Formula	System	Method	Electron work function [eV]
fluorite-type PtSn₂	(110) surface, thickness t = 11.4 Å	vdW-DF3-opt1	4.6